Calculated properties

* initially bare 4H-SiC(11-20), after adsorbing 11.2 F per nm², removal of one surface atom as SiF4(g), 1.07 nm² cell: r²SCAN+rVV10 (remark: not checked against measurements; a rebuilt layer, which a real surface needn't reach; an upper bound) energy required for removal at the least strongly held site found, any ligands being taken from the surface 3.33 eV